First-principles data

formula; space group; case; functional; result; experiment
In5AsP4; I-4; temperature: 300; r2SCAN+rVV10; "lattice thermal conductivity in its best direction at 300 K by the Boltzmann equation in r2SCAN 40.40 W/(m K); mean lattice thermal conductivity with one isotope of each element at 300 K by the Boltzmann equation in r2SCAN 39.25 W/(m K); share of the heat-carrying phonons' scattering that is by four-phonon collisions at 300 K by the Boltzmann equation in r2SCAN 25.7 %; free path beyond which half of the heat is carried at 300 K by the Boltzmann equation in r2SCAN 850.5 nm; lattice thermal conductivity along a at 300 K by the Boltzmann equation in r2SCAN 40.40 W/(m K); lattice thermal conductivity along b at 300 K by the Boltzmann equation in r2SCAN 40.40 W/(m K)"; -
Mo4BiLu7O24; C2, no. 5; -; r2SCAN+U; magnetic moment 0.00 μB/atom; -
Au2Pd7Y3; P4/mmm, no. 123; spin-orbit: if heavy; Ziman's formula (on r2SCAN's electron-phonon coupling, with PBEsol's spin-orbit correction); rise of the phonon-limited resistivity with temperature at 300 K in r2SCAN, with any correction for spin-orbit coupling 0.351 % per K; -
As4S6; Fd-3m, no. 227; -; DD-r2SCANH with spin-orbit coupling; computed band gap 3.95 eV; As4S6 (amorphous, glass): band gap 2.5 eV